Simulation summary

formula  space group  system  functional  remark  result
amorphous InGaZnO_x (In/Ga/Zn molar ratio 1/1/4)  -  O atom (bonded to 1 In and 3 Zn; 3.65 Å from the defect) at an O vacancy holding one H (charge -1; as H on metal; the missing O was bonded to 4 Zn; nearest metals Zn at 1.1 Å, Zn at 1.6 Å, Zn at 2.2 Å, Zn at 3.2 Å and Zn at 3.3 Å)  r2SCAN meta-GGA  not checked against measurements; a learned potential made the glass; metals trap two of the electrons, and in HSE06 such forms are almost never as stable as charge +1; includes a lasting rearrangement of the glass; without the cell's charged background, about 0.2 eV higher per unit of positive charge; with the core hole its sign may differ  ΔE$_{B}$(O 1s, initial state) with respect to the pristine-film O average -0.16 eV; initial-state O 1s core-level binding energy shift relative to the same atom in the defect-free structure -0.03 eV
aqueous cleavage of the Ge-Ge bond of GeH2(GeH3)-GeH3 (a cluster model of germanium) by HF with H3O⁺  -  3 further explicit waters, etchant at 1 mol/L, its parts already together, direct path with no adduct  LC-ωPBE-D3(BJ)/SMD//B3LYP-D4  this method missed its lab check; ωB97M-V's barriers for Ge and SiGe are far above those from measured etch rates  free energy of activation ΔG$_{act}$ (25 °C, max. rise from reactants or any prior minimum) 188.0 kJ mol⁻¹; log10 of the per-bond transition state theory rate in s⁻¹ at 25 °C with 1 M preformed etchant complex -20.1
gaseous Zn(O2CH)2  -  name: bis(formato)zinc  binary-encounter-Bethe (BEB) theory on Hartree-Fock orbitals with an ωB97M-V threshold  not checked against measurements  maximum total EI cross section 10.9 Å²; electron energy E$_{max}$ at peak ionization cross section 104 eV
the intermediate in the aqueous cleavage of the In-O bond of In(OH)2(H2O)-OGa(OH)2(H2O) (a cluster model of an oxide of In, Ga, Zn or Sn, such as IGZO or ITO) by HCl  -  3 further explicit waters, etchant at 1 mol/L, its parts already together, a path on which the metal first binds the new group; at this point: with the bond whole and a new group other than water on the metal  B3LYP-D4/C-PCM  -  length of the In–O bond to the leaving group 2.213 Å; In–Cl distance to the incoming group 2.473 Å; bond angle between the newly attached and departing groups 174 deg
vacancy-compensated Cd-doped ZrO$_{2}$ in the antipolar Pbca structure, 3.12% Cd on cation sites, 1.56% V_O on O sites  -  stress-free, one quasi-random Zr31CdO63 cell  HSE06 on r2SCAN+rVV10 geometries  not checked against measurements  energy relative to the polar orthorhombic Pca2_1 phase -6.6 meV per formula unit
the reaction HCOOH* → HCOO* + H* on Ir(211)  -  -  rev-vdW-DF2  not checked against measurements  ΔE$_{rxn}$ (species adsorbed separately) -1.20 eV
amorphous InGaZnO_x (In/Ga/Zn molar ratio 2/2/1)  -  O atom (bonded to 4 In at 2.07 to 2.32 Å), defect-free, quenched sample 4  LAK on r2SCAN geometries  such values missed their lab check; a learned potential made the glass  ¹⁷O QCC (C_Q) 3.02 MHz
amorphous InGaZnO4 (cooled at 3 K/ps)  -  Zn atom (bonded to 5 O at 1.88 to 2.47 Å), defect-free, quenched sample 3  r2SCAN with semicore states  such values missed their lab check; a learned potential made the glass  zinc-67 quadrupolar coupling C_Q -27.1 MHz
HfO2  Pca21  interstitial F, in the lowest form on its migration path  r2SCAN meta-GGA  not checked against measurements  minimum principal component of the elastic dipole tensor, charge state -1, Fermi level at the valence band maximum (positive for expansion) 2.5 eV; middle principal elastic dipole moment at charge -1, Fermi level at VBM (sign convention: positive expands the crystal) 7.1 eV; largest principal value of the elastic dipole tensor in charge state -1 with the Fermi level at the VBM (positive for lattice expansion) 16.8 eV
hexagonal YMgAl  P$\bar{6}$2m, #189  r2SCAN structure  HSE06 hybrid DFT  -  Sharvin conductance per unit area through the (0001) plane 0.145 ×10¹⁵ S/m²; Sharvin conductance per unit area through the (10$\bar{1}$0) plane 0.0761 ×10¹⁵ S/m²; Sharvin conductance per unit area through the (11$\bar{2}$0) plane 0.0730 ×10¹⁵ S/m²; Sharvin conductance per unit area through the (10$\bar{1}$1) plane 0.128 ×10¹⁵ S/m²
tetragonal (P42/nmc) HfO2 with La on 6.25% of the cation sites and compensating vacancies on 1.56% of the O sites  -  clamped to the polar phase's (111) plane at +1% biaxial strain, in its own lowest orientation, one quasi-random Hf30La2O63 cell  r2SCAN+rVV10  the tetragonal cell is distorted, and is tetragonal only on average  mean Z* of La 4.22 e; mean Z* of Hf 5.20 e; mean Z* of O -2.61 e
the gas-phase ligand exchange NbBr5 + BH3 → NbHBr4 + BH2Br  -  -  collision-limit rate theory on PW6B95-D3(BJ)//ωB97X-D3(BJ)  not checked against measurements; no saddle was found, and the real rate may be far lower  upper-bound log₁₀[k$_{∞}$(100 °C)/(cm³ molec⁻¹ s⁻¹)] -9.8; upper-bound log₁₀[k$_{∞}$(200 °C)/(cm³ molec⁻¹ s⁻¹)] -9.6; upper-bound log₁₀[k$_{∞}$(300 °C)/(cm³ molec⁻¹ s⁻¹)] -9.4; upper-bound log₁₀[k$_{∞}$(400 °C)/(cm³ molec⁻¹ s⁻¹)] -9.3
isolated neutral Ga–Y diatomic system  -  lowest electronic state found, spin-unrestricted  scalar-relativistic MP2  less sure, as one determinant describes the pair poorly; unlike r2SCAN's  twice the total spin projection (2S_z) at 2.4 Å 4
tetragonal Os$_{2}$Al$_{3}$  I4/mmm, #139  random distribution of Al on the Os sublattice, 6.0 per 100 lattice sites, or 15% of the Os sites, atoms at rest, averaged over directions  LDA + Kubo-Greenwood on PBEsol geometries  not checked against measurements; spin-orbit coupling, which is left out, would probably raise it  ρ$_{0}$ 231 uOhm cm; concentration-normalised residual resistivity of the defects 38 μΩ cm per % of sites
gaseous Ru(C2H4)(CO)4⁺  -  doublet, cation of: tetracarbonyl(ethylene)ruthenium  ωB97X-D3(BJ)  -  energy of zero-point vibrations 2.438 eV
amorphous SiO$_{2}$ with 4.1 OH/nm²  -  reaction WF6 → WF5* + F* at a full inhibitor layer of (dimethylamino)trimethylsilane (bound by SiMe3(NMe2) + H* → SiC3H9* + C2H7N; 2.8 per nm²), 1.45 nm² cell  rev-vdW-DF2//r2SCAN+rVV10  not checked against measurements; from a constrained structure, not a true saddle; includes a rearrangement of the surface; one patch of a glass that a learned potential made; the slab has a lower form  ΔE$_{TS}$ (vs. separated reactants) 0.87 eV; E$_{TS}$ − E$_{IS}$, with the adsorbed state as initial state (IS) 1.14 eV; inhibitor-induced shift in transition-state energy (inhibited minus uninhibited surface, each at its best site) 0.33 eV
bond scission of adsorbed CH$_{3}$C(CH)OH that gives CH$_{3}$C(CH)O* and H* on copper (111)  -  -  optB88-vdW//rev-vdW-DF2  the same calculation in rev-vdW-DF2 missed its lab check  reaction barrier measured from the adsorbed reactant 0.83 eV
Ge–H bond cleavage in GeH$_{3}$-H by OH⁻ in aqueous solution  -  3 further explicit waters, etchant at 1 mol/L, associative path  LC-ωPBE-D3(BJ)/SMD//B3LYP-D4  this method missed its lab check; rough, as its top isn't a saddle; ωB97M-V's barriers for Ge and SiGe are far above those from measured etch rates  free energy of activation ΔG$_{act}$ (25 °C, max. rise from reactants or any prior minimum) 124.5 kJ mol⁻¹; lg(k/s⁻¹) per bond from Eyring theory at 25 °C and c(etchant) = 1 mol/L -9.0
amorphous InZnO_x (In/Zn = 1/5)  -  Zn atom (bonded to 4 O at 1.92 to 2.13 Å) (the lower in coupling of 2 such), defect-free, quenched sample 2  r2SCAN meta-GGA  such values missed their lab check; a learned potential made the glass  zinc-67 quadrupolar coupling C_Q -18.8 MHz; quadrupolar asymmetry parameter η$_{Q}$ 0.84
fragmentation of a free SrS molecule into Sr⁺ + S⁻ by inelastic electron scattering  -  -  B2GP-PLYP-D3(BJ)//ωB97X-D3(BJ)  not checked against measurements  thermodynamic threshold (T = 0 K) 7.15 eV
HfBr$_{3}$ on Hf/N-terminated HfN(100)  -  -  RPBE//rev-vdW-DF2  the same calculation in rev-vdW-DF2 missed its lab check  E$_{ads}$ (negative if bound) -2.66 eV; formation energy with Hf(s), HBr(g) and H$_{2}$(g) as reference states -5.40 eV
amorphous InGaZnO_x (In/Ga/Zn molar ratio 1/3/6)  -  Ga atom (bonded to 4 O at 1.80 to 1.94 Å), defect-free, quenched sample 1  LAK on r2SCAN geometries  such values missed their lab check; a learned potential made the glass  ⁷¹Ga C_Q 26.7 MHz
H-terminated Si(111) (one H per surface Si atom)  -  ordered monolayer of the alkene C14H28 (Si-H* + R-CH=CH2 → Si-CH2CH2R*, R = dodecyl), 5.21 molecules per nm², 2 per cell  rev-vdW-DF2  this kind of calculation missed its lab check; such tilts were far too large  average chain tilt angle with respect to the surface normal 39 deg
hcp Ru(0001) / I4/mmm Al4Ca(100) junction  -  listed from the bottom up, matched at 29:4 surface cells, strained by up to 2.2%, each crystal's close-packed rows turned from the last one's by 9°  PBEsol + Landauer transport  the same calculation in r2SCAN missed its lab check on sharp joins of pure metals; an idealized interface  RA product 2.58 fΩ m²; mean electron reflection probability for incidence from the lower Ru 84.8 %; ⟨R⟩ from the top Al$_{4}$Ca side 44.6 %; Landauer conductance per unit area 0.2510 ×10¹⁵ S/m²
single Cu adatom on the Mo_0.75Pt_0.25 top layer of Mo(110)  -  -  transition-state theory on r2SCAN+rVV10  not checked against measurements; the added element's arrangement is assumed; the prefactor is assumed, and may be tenfold off  k$_{ex}$ per path, adatom ↔ surface atom (T = 25 °C) 0.0070 s⁻¹; k$_{ex}$ per path, adatom ↔ surface atom (T = 100 °C) 6.0 s⁻¹; k$_{ex}$ per path, adatom ↔ surface atom (T = 250 °C) 13000 s⁻¹; k$_{ex}$ per path, adatom ↔ surface atom (T = 400 °C) 930000 s⁻¹
Be-substituted polar orthorhombic HfO$_{2}$ with Be on 3.12% of cation sites and 1.56% of the O sites vacant to compensate it  -  stress-free, one quasi-random Hf31BeO63 cell, uniform polarization reversal with the polar and spacer layers swapping roles  HSE06 on r2SCAN+rVV10 geometries  not checked against measurements; may be too low, as this method's own top may lie elsewhere; another path to the same state is lower  energy barrier for polarization reversal 41.5 meV per formula unit
monoclinic hafnium zirconate  Pc, #7  Ga incorporated on the Hf sublattice, polar orthorhombic phase, Hf and Zr in alternate (001) planes, charge -2, spin 1/2, about C1 symmetry, nucleus: Zr with 7 O at 2.01 to 2.29 Å, 3.46 Å from the atom with the most spin  DD-PBE0 on HSE06 geometries  this charge is never the stable one; the isotropic part is numerically unsure by about 3 MHz; the isotropic part lacks core polarization  ⁹¹Zr isotropic hyperfine coupling constant -3.89 MHz
ligand exchange between [HfF(OH)$_{5}$]²⁻ and HF in water (yielding [HfF$_{2}$(OH)$_{4}$]²⁻ + H$_{2}$O)  -  -  ωB97M-V/C-PCM//B3LYP-D4 with no outer waters  not checked against measurements, and ωB97M-V/SMD's mean absolute error on binding constants is 8.1 log units  log K at 25 °C 14.5
non-polar orthorhombic (Pbcn) Hf0.5Zr0.5O2 with Si on 3.12% of the cation sites  -  stress-free, one quasi-random Zr16Hf15SiO64 cell  r2SCAN+rVV10  -  effective coordination number around Si 5.8; average bond length of Si 1.834 Å; effective coordination number around Hf 5.8; average bond length of Hf 2.079 Å; effective coordination number around Zr 5.8; average bond length of Zr 2.095 Å
gaseous LaH2(OH)  -  name: dihydrido(hydroxo)lanthanum  CCSD(T)//ωB97X-D3(BJ)  not checked against measurements  IP_vert 8.59 eV; adiabatic ionization energy (rearranged cation) 6.18 eV; vertical first electron affinity 0.60 eV; adiabatic electron affinity 0.69 eV; vertical detachment energy (VDE) of the anion 0.77 eV
gaseous Ni(OH)(acac)  -  name: (acetylacetonato)(hydroxo)nickel  r2SCAN-D4//ωB97X-D3(BJ)  not checked against measurements; a ground state's spin is unsure  adiabatic ionization energy (AIE) 8.41 eV
cubic cobalt disilicide  Fm$\bar{3}$m, #225  unsupported (100) film with a thickness of 1.24 nm, made, 9 atomic layers, both faces Si-terminated, with 7.1 N atoms/nm² adsorbed in an ordered layer on the top face, 300 K, current along [001]  r2SCAN meta-GGA  not checked against measurements  ballistic electrical conductance per unit width with a rigid -0.2 eV shift of the Fermi level 10.1 G₀/nm; ballistic electrical conductance per unit width with a rigid -0.1 eV shift of the Fermi level 9.85 G₀/nm; ballistic electrical conductance per unit width with a rigid +0.1 eV shift of the Fermi level 9.23 G₀/nm; ballistic electrical conductance per unit width with a rigid +0.2 eV shift of the Fermi level 9.61 G₀/nm